crystal & system & functional & distance of the iridium atom from its nominal lattice position [Å] \\
\hline
zinc-blende Ge0.5Si0.5 & Ir-for-Ge substitution, ordered approximant, zero net defect charge, unpaired electrons: 1 & r2SCAN & 0.08 \\